Crystal  Space group  Method  Real part of the dielectric constant at a wavelength of 633 nm  Imaginary permittivity ε″ at 633 nm
trigonal Au3 In3 Pd1 Sn3  P3m1  r2SCAN  -20  29
orthorhombic Au5 Ca6 In1  Cmmm  r2SCAN  -7.5  4.3
LaTiPt2Zn  I-4m2  r2SCAN  -0.86  20
tetragonal Ge3 In1 Pd4 Y2  P-4m2  r2SCAN  -6.5  12
tetragonal In1 Ni3 Zn2  P4/mmm  r2SCAN  -6.6  11
tetragonal Ag1 As3 Cu4 Sr2  P-4m2  r2SCAN  6.0  17
monoclinic Cu2 Sn2 Sr1  C2/m  r2SCAN  4.3  16
orthorhombic Ga6 Ru5 Sc1  Immm  r2SCAN  1.9  19
NbAgZn2  P4/mmm  r2SCAN  -2.0  17
monoclinic Au6 Ba2 Ge1 In1  C2/m  r2SCAN  -7.8  14
ScRuPtGa  F-43m  r2SCAN  1.4  17
Sc6Sb2As3Te  C2/m  r2SCAN  7.9  12
tetragonal Ag1 La1 Sb2  P4/nmm  r²SCAN+rVV10  7.1  14
tetragonal Ga1 Hf2 In4  P4/mbm  r2SCAN  1.8  21
monoclinic Au2 Hf1 Pd2  C2/m  r2SCAN  9.1  21
orthorhombic Ge1 Pd4 Sc2 Si1  Amm2  r2SCAN  3.0  18
rhombohedral Ag4 Ge2 Te5  R-3m  r²SCAN+rVV10  15  23
orthorhombic Al1 Mg1 Zn1  Imma  r2SCAN  -30  23
cubic In1 Nb4 S8  F-43m  r2SCAN  12  3.9
tetragonal Ca4 Zn1  I4/mmm  r2SCAN  -9.2  4.5
rhombohedral Al1 N1 Ti2  R3m  r2SCAN  3.7  17
tetragonal Au4 Ba2 Ge1 Zn3  P-4m2  r2SCAN  -16  22
monoclinic La2 Pd1 Pt1 Zn1  P21/m  r2SCAN  -2.8  12
monoclinic Sb3 Se4  C2/m  r²SCAN+rVV10  9.8  29
tetragonal Ge7 Ti4 Zn1  I-4m2  r2SCAN  12  26
rhombohedral Ga8 In1 Zn6  R-3  r2SCAN  -41  33
tetragonal Ag4 Ba1 La3  P4/mmm  r2SCAN  -0.82  14
Fe2TiIn  P4/mmm  r2SCAN  -4.3  16
orthorhombic Pd1 Y2 Zn5  Cmcm  r2SCAN  -15  13
tetragonal Ni1 Pt1 Zn1 Zr1  I-4m2  r2SCAN  3.8  25
orthorhombic Ba2 P1 Rh1  Amm2  r²SCAN+rVV10  6.4  13
orthorhombic Pt1 Sn2 Sr1  Cmcm  r2SCAN  1.8  12